When WCo3Al2 [P4/mmm, tetragonal] is calculated with DFT-LDA, the optical reflectivity at a wavelength of 589 nm is 56.77 %, the refractive index at 589 nm is 3.273, the Im(ñ) at 589 nm is 3.467, the refractive index at 193 nm is 1.648 and the Im(ñ) at 193 nm is 2.371.

When ordered Cs0.5Na0.5MgSb0.75As0.25 [I4mm, tetragonal] is calculated with DFT-LDA, the computed E_g (direct) is 0.632 eV.

When KNaSr2Cl6 [R3] is calculated with GGA-PBEsol, the G_H is 7.74 GPa, the Hill Young's modulus E_H is 20.83 GPa, the C11 is 33.92 GPa, the C12 is 19.89 GPa and the C13 is 17.46 GPa.

We ran GGA-PBEsol on AgAu3Hg4S4 [P-1, triclinic] ((100) plane strained biaxially by -1.5%) and found that its volume per atom is 23.3 Å^3/atom.

When Nb2Ta2S7Te [Pm] is calculated with HSE06+D3(BJ), the average DOS within approximately ±0.4 eV of the Fermi level is 0.429 states/eV per atom.

When Gd2Ni7AlP3 [I-4m2] is calculated with PBE+U, the a-axis length is 3.899 Å and the lattice parameter c is 24.00 Å.

When V2CoIrSi2 [P-4m2, tetragonal] (+1% uniaxial deformation along [110]) is calculated with B1WC, the computed E_gap is 1.13 eV.

We ran GGA-PBEsol on L12 ScGa3 [Pm-3m] and found that its density is 6.358 g/cc, its ⟨d_NN⟩ is 2.863 Å, its a-axis length is 4.049 Å and its avg. NN distance at the Sc site (12 neighbors) is 2.863 Å. Experiment gives ScGa3 (Pm-3m) a = 4.095 Å (AuCu3 type).

When FeRu3 [Pmm2, orthorhombic] is calculated with HSE, the average DOS within approximately ±0.2 eV of the Fermi level is 0.579 states/eV per atom and the average Fermi velocity is 7.134 10⁵ m/s.

We ran HSE on NaAg3SnTe4 [P-43m, cubic] and found that its computed E_g (direct) is 0.408 eV.

When ordered Sr2Zn0.5Cd0.5Sn2OS6 [P-4, tetragonal] is calculated with r2SCAN+rVV10, the computed E_g (direct) is 2.481 eV.

When K3AgH4 [Imm2, orthorhombic] is calculated with DFT-LDA, the computed E_gap is 1.98 eV.